When SnAs (#12) is calculated with MACE-MPA-0+D3(BJ) (machine-learned potential), the largest normal-mode wavenumber at the simulation cell's Brillouin-zone center is 211.7 cm⁻¹.